[DFT-PBEsol] BaSbSi (P-6m2): ρλ figure of merit for basal-plane transport = 13.51 10⁻¹⁶ Ω m², ρλ figure of merit for c-axis transport = 21.65 10⁻¹⁶ Ω m²
[MVS] PtMn (P4/mmm): magnetic moment per atom = 0.00 μB per atom
[optB88-vdW] indium trihydride (Immm, No. 71): electronic DOS in a window of about ±0.2 eV centered on the Fermi energy = 0.227 states/eV per atom, avg. Fermi velocity vF = 4.475 10⁵ m/s
[r²SCAN+D3(BJ)] H2 I1 La1 (R-3m, No. 166), sheared by +1.5% between the [11-20] and [1-100] axes: min. optical phonon freq. at Γ (imag. as negative) = 35.73 cm⁻¹